DFT results

the study of a defect (r²SCAN, along one configuration coordinate) gives calcium incorporated on the yttrium sublattice in orthorhombic YF3 a defect luminescence FWHM at 300 K of 1.01 eV and a Huang-Rhys factor of the defect of 49.1.
the study of a defect (r²SCAN, along one configuration coordinate) predicts that iron incorporated on the copper sublattice in Cu2 Ge1 S2 Te1 (#44) has a defect luminescence FWHM at 300 K of 0.20 eV and a Huang-Rhys factor of the defect of 5.1.